Simulation summary

r²SCAN+rVV10 predicts that Fm-3m Al(111) on Cmcm BaPdS2(110), fit 2 has a minimum distance across the interface d_min of 2.38 Å and an interface dipole Δ of 0.961 eV.